Computed values

compound	system	theory	remark	initial-state ΔBE(O 1s) vs. the O mean in the defect-free film [eV]	O 1s binding energy shift in the initial-state approximation, relative to the same atom without the defect [eV]
a-InGaZnO4 at a low density of 5.24 g/cm³	O atom (bonded to 2 In and 1 Ga; 2.91 Å from the defect) at an O vacancy (charge 0; the missing O was bonded to 2 Ga and 1 Zn; nearest metals Ga at 1.4 Å, Ga at 1.6 Å, Zn at 2.2 Å, Ga at 3.3 Å and In at 3.3 Å)	r2SCAN	not checked against measurements; a learned potential made the glass; with the core hole its sign may differ	-0.23	-0.06